Calculations on the Ge$_{Se}$ defect in ordered ZnSe$_{0.25}$S$_{0.75}$ (P-43m) (chemically ordered alloy) with DD-RSH-CAM (remark: this charge state isn't settled) yield a nearest-neighbour Ge–Zn distance, charge state -1 of 2.38 angstrom, an off-centre displacement of the Ge atom at charge -1 of 0.01 angstrom, a nearest-neighbour Ge–Zn distance, charge state -2 of 2.32 angstrom and an off-centre displacement of the Ge atom at charge -2 of 0.01 angstrom.